tetragonal OTi2Zr2 (P4/mmm, no. 123), (110)-plane biaxial strain: +1.6%; PBEsol; reflectivity at 589 nm: 61.36 %; n at 589 nm: 3.106; k at 589 nm: 3.910; n at 193 nm: 1.033; k at 193 nm: 1.888